Calculated properties

SrZrAs2O8 (space group C2/m) was studied in HSE06 hybrid DFT, where its electron effective mass m* equals 0.93 m₀.